First-principles data

Crystal, Space group, System, Method, Remark, Highest Γ-point phonon frequency [1/cm]
Hf2SSe3, C2/m, -, rVV10, without LO-TO splitting, 281
Fr₂LuAgBr₆, No. 225, uniaxial strain ∥ [110]: -1.5%, r²SCAN+D3(BJ)-ATM, without LO-TO splitting, 190
HgAl₂Se₂, No. 166, -, PET-OMAD-S (machine-learned potential), doubtful: it relaxed to a cell whose proportions differ from the given one's by over 8%; without LO-TO splitting, 441
C₃BrN, No. 11, at a pressure of 1 GPa, HSE06+D3, without LO-TO splitting, 2395
HfNiAs, No. 194, -, r²SCAN, without LO-TO splitting, 342
Sr₂SnPbSi, No. 6, -, PET-MAD-S 1.6 (machine-learned potential), without LO-TO splitting, 284
LaTi₂Si₂N, No. 139, -, SevenNet-l3i5 (machine-learned potential), without LO-TO splitting, 865
ZrTeS₄, No. 12, -, rev-vdW-DF2, without LO-TO splitting, 310